Computed values

ZrMo3Fe3Si6 (Cmm2) by PET-OMat-S (machine-learned potential) (remark: not the ground state) -> lowest q = 0 optical phonon frequency ν_opt (minus sign if imaginary) 94.43 1/cm
GeSi2C3 (I-4m2) by PET-OMat-S (machine-learned potential) -> lowest q = 0 optical phonon frequency ν_opt (minus sign if imaginary) 232.6 1/cm